At the PET-OMAD-S (machine-learned potential) level, Ge5 Si7 [Cm] shows a volume of 16.4 Å³/atom.

At the PET-MAD-S 1.6 (machine-learned potential) level, Ta2P [I4/mcm] shows a volume of 15.3 Å³/atom.

According to r2SCAN+D3(BJ), Ag2 Au4 Cd3 [C2/m] (-1.6% isotropic strain within the (010) plane) has a density of states within about 0.2 eV of the Fermi level of 0.283 states/eV per atom, an energy relative to the unstrained cell of 4.634 meV/atom and a mean in-plane stress, positive in tension of -2.527 GPa.

At the LDA level, B2 YZn [Pm-3m] shows a density of states within about 0.2 eV of the Fermi level of 1.165 states/eV per atom and a mean Fermi velocity of 2.774 10⁵ m/s.